Computed values

## titanium monosilicide [Pnma, orthorhombic], Si on Ti's site paired with one Ti vacancy
DFT (r2SCAN) results
remark: not checked against measurements; its lowest form is 2 × Ti vacancy plus Si interstitial; a lower path may exist; uses lower magnetic states in which it wasn't relaxed
migration volume for diffusion along [100]: 4.9 Å^3
harmonic transition state theory (hTST) attempt frequency for jumps along a: 39 THz
magnitude of the imaginary frequency at the saddle point for migration along a: 3.7 THz

## tantalum disilicide [P6222, hexagonal], Ta-Si divacancy
DFT (r2SCAN) results
remark: not checked against measurements; a lower path may exist
pressure derivative of the migration enthalpy, ∂Hm/∂p, for jumps within the basal plane: 0.0 Å^3
effective attempt frequency from the Vineyard formula, within the basal plane: 27 THz
modulus of the saddle-point imaginary phonon frequency for migration perpendicular to the c axis: 2.2 THz

## palladium monosilicide [Pnma, orthorhombic], vacant Pd site
DFT (r2SCAN) results
remark: not checked against measurements; a lower path may exist
migration volume for diffusion along [100]: 5.2 Å^3
harmonic transition state theory (hTST) attempt frequency for jumps along a: 51 THz
magnitude of the imaginary frequency at the saddle point for migration along a: 3.7 THz

## Rh2Si [Pnma, orthorhombic], vacant Si site
DFT (r2SCAN) results
remark: not checked against measurements; a lower path may exist
activation volume of migration along the b axis: 3.4 Å^3
harmonic transition state theory (hTST) attempt frequency for jumps along b: 53 THz
absolute value of the imaginary vibrational frequency of the transition state for the hop along b: 2.3 THz

## dizirconium silicide [I4/mcm, tetragonal], vacant Zr site
DFT (r2SCAN) results
remark: not checked against measurements; uses lower magnetic states in which it wasn't relaxed
pressure derivative of the migration enthalpy, ∂Hm/∂p, for jumps within the basal plane: 2.2 Å^3
effective attempt frequency from the Vineyard formula, within the basal plane: 12 THz
modulus of the saddle-point imaginary phonon frequency for migration perpendicular to the c axis: 3.3 THz

## AlHf [Cmcm, orthorhombic], Hf-Al divacancy
DFT (r2SCAN) results
remark: not checked against measurements; a lower path may exist
activation volume of migration along the b axis: 4.0 Å^3
harmonic transition state theory (hTST) attempt frequency for jumps along b: 2.5 THz
absolute value of the imaginary vibrational frequency of the transition state for the hop along b: 1.6 THz

## Al3Ru2 [I4/mmm, tetragonal], Ru-Al divacancy
DFT (r2SCAN) results
remark: not checked against measurements; uses lower magnetic states in which it wasn't relaxed
pressure derivative of the migration enthalpy, ∂Hm/∂p, for jumps within the basal plane: 1.1 Å^3
effective attempt frequency from the Vineyard formula, within the basal plane: 7.1 THz
modulus of the saddle-point imaginary phonon frequency for migration perpendicular to the c axis: 2.8 THz

## Al3Ni2 [P-3m1, trigonal], Ni-Al divacancy
DFT (r2SCAN) results
remark: not checked against measurements; a lower path may exist
pressure derivative of the migration enthalpy, ∂Hm/∂p, for jumps within the basal plane: -3.3 Å^3
effective attempt frequency from the Vineyard formula, within the basal plane: 66 THz
modulus of the saddle-point imaginary phonon frequency for migration perpendicular to the c axis: 3.0 THz

## calcium monosilicide [Cmcm, orthorhombic], Si on Ca's site paired with one Ca vacancy
DFT (r2SCAN) results
remark: not checked against measurements; a lower path may exist; uses lower magnetic states in which it wasn't relaxed
activation volume of migration along the b axis: 3.0 Å^3
harmonic transition state theory (hTST) attempt frequency for jumps along b: 7.0 THz
absolute value of the imaginary vibrational frequency of the transition state for the hop along b: 2.8 THz

## Al3Pd2 [P-3m1, trigonal], Pd interstitial
DFT (r2SCAN) results
remark: not checked against measurements
pressure derivative of the migration enthalpy, ∂Hm/∂p, for jumps within the basal plane: 3.6 Å^3
effective attempt frequency from the Vineyard formula, within the basal plane: 18 THz
modulus of the saddle-point imaginary phonon frequency for migration perpendicular to the c axis: 2.3 THz

## dihafnium silicide [I4/mcm, tetragonal], Hf-Si divacancy
DFT (r2SCAN) results
remark: not checked against measurements; a lower path may exist
pressure derivative of the migration enthalpy, ∂Hm/∂p, for jumps within the basal plane: -1.2 Å^3
effective attempt frequency from the Vineyard formula, within the basal plane: 12 THz
modulus of the saddle-point imaginary phonon frequency for migration perpendicular to the c axis: 1.1 THz

## AlPt [P213, cubic], Pt-Al divacancy
DFT (r2SCAN) results
remark: not checked against measurements; a lower path may exist
migration volume: -0.8 Å^3
effective attempt frequency ν* from the Vineyard formula: 21 THz
imaginary mode frequency at the transition state (absolute value): 2.2 THz